Task: estimate the ωB97M-V/SMD//B3LYP-D4 result for Si–N bond cleavage in SiH(NH2)2-NHSiH3 (a cluster model of H-rich nitride or polysilazane) by HF2⁻ in aqueous solution (associative alternative to the lowest reaction path identified, at 1 M etchant with 3 more explicit waters) (remark: this method missed its lab check; ωB97M-V's Si-N barriers are far below those from measured etch rates).
Answer: ΔG‡ at 25 °C (maximum rise in G from the reactants or any prior minimum) 90.3 kJ mol⁻¹